DFT results

Y31TcAg32 in Im-3m by r²SCAN => cell volume per atom 24 Å^3/atom
BiCoC3O3 in I4_1/amd, B incorporated on the C sublattice by the study of a defect (r2SCAN+rVV10, against HSE06's band edges) => ΔE_f of the defect at midgap under optimal growth conditions for its formation 2.29 eV
La2TeI2 in P-3m1, (0001) facet by r2SCAN+rVV10 => E_vac − E_F 3.8 eV
Hf6Os7Al16 in Fm-3m, (111) facet by r²SCAN (remark: on the Hf side of (111), C next to Al and Hf, H to Hf) => r2SCAN energy of CH4 fragments coadsorbed on neighboring sites -1.56 eV
Ni5B2 in C2/c, (11-1) facet, non-spin-polarized by r²SCAN => surface energy σ 2.4 J m⁻²
Hf2Sn2C in P-3m1 by r²SCAN => formation enthalpy -0.5 eV per atom
CoAs2 in P2_1/c, (100) facet by r2SCAN+rVV10 (remark: about 0.4 eV more on a face of like energy) => electron affinity χ from a semilocal functional 4.71 eV, semi-local DFT ionization potential (IP) 4.94 eV
rock-salt SnSe in Fm-3m, neutral Se vacancy, Se-rich by r2SCAN+rVV10 => formation energy E_f 2.1 eV
LiCoSn4 in I4/mcm by r2SCAN+rVV10 => particle elongation (Gibbs–Wulff construction) 1, Wulff shape flatness 1.2, largest {hkl} Wulff area fraction 25 %, ⟨γ⟩_Wulff 0.79 J m⁻², nanoparticle formation energy (size 5 nm) 0.034 eV per atom, Wadell sphericity of the Wulff polyhedron 0.97
Zr6Ru7Ga16 in Fm-3m, (110) facet by r²SCAN => surface energy σ 1.5 J m⁻²
Ca3Ga2P4 in C2/c by r2SCAN+rVV10 => static permittivity ε_s in the screened Coulomb potential of a point charge 17.6
wolframite-type MnMoO4 in P2/c by r2SCAN+rVV10 => net spin moment 0.0 μB/atom